When the gas-phase protolysis Co(tmeda)Cl2 + CH3CH(CH3)OH → Co(CH3CH(CH3)O)(tmeda)Cl + HCl (tmeda: tetramethylethylenediamine) is calculated with ωB97X-D3(BJ), the Co–Cl bond distance (reacting bond, first reactant) is 2.21 Å, the BO_Mayer(Co–Cl) of the reacting bond in reactant 1 is 0.85, the q_Hirshfeld(Co) in the first reactant is 0.26 e, the second reactant's reacting H–O bond length is 0.96 Å and the Mayer bond order of the reacting H-O bond in the second reactant is 0.98.